Crystal & Case & Method & Remark & Total energy difference with respect to the wurtzite-phase film [meV per formula unit] \\
\hline
Gd-substituted GaN in the layered hexagonal phase, kept flat, with Gd at 33.3% cation-site occupancy & Ga$_{32}$Gd$_{16}$N$_{48}$ SQS supercell, one configuration, coherent with wurtzite (0001) at +3% biaxial strain & LDA & not checked against measurements & 238.3 \\
layered hexagonal (held flat) AlN with Zn on 8.33% of the cation sites and Zr on 8.33% of the cation sites & clamped to the wurtzite phase's (0001) plane at +1% biaxial strain, one quasi-random Al40Zn4Zr4N48 cell & r²SCAN+rVV10 & not checked against measurements & 291.1 \\
Si-doped layered hexagonal AlN with charge-compensating cation vacancies (Si on 6.25%, vacancies on 2.08% of cation sites), layers held flat & Al$_{44}$Si$_3$N$_{48}$ SQS supercell, one configuration, coherent with wurtzite (0001) at -3% biaxial strain & PBEsol & not checked against measurements & 599.9 \\
Ca-Ti co-doped h-BN-like AlN (16.7% Ca, 16.7% Ti of cation sites), constrained to be planar & Al$_{32}$Ca$_8$Ti$_8$N$_{48}$ SQS supercell, one configuration, coherent with wurtzite (0001) at +3% biaxial strain & HSE06 on r²SCAN+rVV10 geometries & not checked against measurements & 164.7 \\
layered hexagonal (held flat) Al0.75Sc0.25N with Hf on 6.25% of the cation sites and compensating vacancies on 2.08% of the cation sites & clamped to the wurtzite phase's (0001) plane at +1% biaxial strain, one quasi-random Al32Sc12Hf3N48 cell & PBEsol & not checked against measurements & 107.0 \\
Zn-Zr co-doped h-BN-like AlN (16.7% Zn, 16.7% Zr of cation sites), constrained to be planar & Al$_{32}$Zn$_8$Zr$_8$N$_{48}$ SQS supercell, one configuration, coherent with wurtzite (0001) at 0% biaxial strain & PBEsol & not checked against measurements & 276.5 \\
Zn-Zr co-doped h-BN-like GaN (8.33% Zn, 8.33% Zr of cation sites), constrained to be planar & Ga$_{40}$Zn$_4$Zr$_4$N$_{48}$ SQS supercell, one configuration, coherent with wurtzite (0001) at -2% biaxial strain & HSE06 on r²SCAN+rVV10 geometries & not checked against measurements & 545.7 \\
Y-substituted Al$_{0.67}$Sc$_{0.33}$N in the layered hexagonal phase, kept flat, with Y at 16.7% cation-site occupancy & Al$_{24}$Sc$_{16}$Y$_8$N$_{48}$ SQS supercell, one configuration, coherent with wurtzite (0001) at +1% biaxial strain & HSE06 on r²SCAN+rVV10 geometries & not checked against measurements & 129.1 \\
Zn-Ti co-doped h-BN-like AlN (16.7% Zn, 16.7% Ti of cation sites), constrained to be planar & Al$_{32}$Zn$_8$Ti$_8$N$_{48}$ SQS supercell, one configuration, coherent with wurtzite (0001) at -3% biaxial strain & r²SCAN+rVV10 & not checked against measurements & 564.9 \\
layered hexagonal (held flat) GaN with Mg on 8.33% of the cation sites and Zr on 8.33% of the cation sites & clamped to the wurtzite phase's (0001) plane at +2% biaxial strain, one quasi-random Ga40Mg4Zr4N48 cell & r²SCAN+rVV10 & not checked against measurements & 339.2 \\